Task: estimate the r2SCAN+rVV10 result for In4CdP4S (#160).
Answer: pressure coefficient of the band gap dE_g/dP 65.6 meV/GPa, calculated V(dE_g/dV) -4.51 eV, calculated direct-gap volume deformation potential a_V -4.51 eV and B 68.8 GPa

Task: estimate the r2SCAN meta-GGA result for Mg5AlSn4 intermetallic (#123).
Answer: CIELAB lightness L* 90, CIE 1976 a* coordinate -1, CIE b* -2 and C* (CIELAB color) 3

Q: What does r2SCAN meta-GGA give for the vanadium molybdenum iridium silicide VMoIrSi (#216)?
A: The mean V Bader volume is 8.9 Å3, the mean Mo Bader volume is 14.6 Å3, the mean Ir Bader volume is 18.9 Å3 and the mean Si Bader volume is 11.5 Å3.

Q: What does r2SCAN meta-GGA give for Ca6ZnIn intermetallic (#139)?
A: The average volume per atom is 34.7 Å³ per atom.

Task: estimate the r2SCAN+rVV10 result for the niobium vanadium sulfide NbVS5 (#11).
Answer: modulus of rigidity (G) 29.4 GPa, Young's modulus (Y) 70.9 GPa, Poisson's ratio ν 0.20, mass density 3.82 g/cm3, B 34.3 GPa and elastic anisotropy index Aᵁ 2.0

Q: What does r2SCAN meta-GGA give for the hafnium ruthenium aluminum germanide Hf3RuAl3Ge2 (#189)?
A: The K_0 is 144 GPa.

Task: estimate the r2SCAN meta-GGA result for the potassium thallium tin oxide K2Tl2SnO6 (#12).
Answer: electron effective mass for density of states calculations 0.38 m_0, N_c at 300 K 5.8e+18 per cm³, E_CB2 − E_CB1 2.97 eV, m_h* 4.1 m_0, m_h* (DOS) 9.6 m_0 and N_v at 300 K 7.5e+20 per cm³

Q: What does r2SCAN meta-GGA give for RbKTeO4 (Ama2)?
A: The 5p orbital population per Te atom (occupied states) is 1.4, the VBM-referenced center of mass of the occupied Te 5p partial DOS is -3.51 eV, the 2p orbital population per O atom (occupied states) is 5.0 and the VBM-referenced center of mass of the occupied O 2p partial DOS is -1.21 eV.

Task: estimate the r2SCAN meta-GGA result for the hafnium iron antimonide Hf2FeSb (#11).
Answer: ħω_p 2.19 eV, root mean square (RMS) electron velocity on the Fermi surface 2.68 ×10⁵ m/s, bulk resistivity × electron mean free path 30.1 ×10⁻¹⁶ Ω m², minimum plasma energy ħω_p 1.56 eV, plasma frequency along the direction where it is highest 2.75 eV and ρ × λ (best axis) 19.8 ×10⁻¹⁶ Ω m²

Task: estimate the r2SCAN+rVV10 result for C11H16NO5P (#4).
Answer: 2p orbital population per C atom (occupied states) 2.8, VBM-referenced center of mass of the occupied C 2p partial DOS -4.57 eV, 1s orbital population per H atom (occupied states) 0.6, VBM-referenced center of mass of the occupied H 1s partial DOS -5.81 eV, 3p orbital population per P atom (occupied states) 1.3 and VBM-referenced center of mass of the occupied P 3p partial DOS -5.71 eV

Q: What does GW (G₀W₀@r2SCAN) give for the strontium copper oxide Sr4Cu2O7 (#14)?
A: The calculated E_gap is 2.00 eV.

Q: What does r2SCAN meta-GGA give for Mg6Ir2Cu intermetallic (#164)?
A: The heat of formation is -0.26 eV/atom.

Task: estimate the r2SCAN meta-GGA result for YPd15Bi4 intermetallic (#123).
Answer: 4d orbital population per Y atom (occupied states) 1.9, occupied Y 4d band center relative to the Fermi level -3.09 eV, 4d orbital population per Pd atom (occupied states) 9.3, occupied Pd 4d band center relative to the Fermi level -2.92 eV, 6s orbital population per Bi atom (occupied states) 1.7 and occupied Bi 6s band center relative to the Fermi level -11.54 eV

Q: What does r2SCAN meta-GGA give for MgPd9Zn2 intermetallic (#123)?
A: The 400–700 nm absorption cross section per volume of a sphere in water in the small-particle limit is 17 μm²/μm³ and the 700–1350 nm absorption cross section per volume of a sphere in water in the small-particle limit is 5.0 μm²/μm³.

Q: What does r2SCAN meta-GGA give for Sc4Ru3Au intermetallic (#123)?
A: The D(E_F) with spin-orbit interaction is 0.42 per eV per atom.

Task: estimate the r2SCAN+rVV10 shifted to the HSE06 gap result for the sodium iridium chloride NaIrCl4 (#12).
Answer: long-wavelength refractive index 2.00, high-frequency dielectric constant 3.99, n(589 nm) 2.06, zero-frequency electronic birefringence Δn(0) 0.164, refractive-index anisotropy at 589 nm 0.184 and Abbe number (ν_d) 19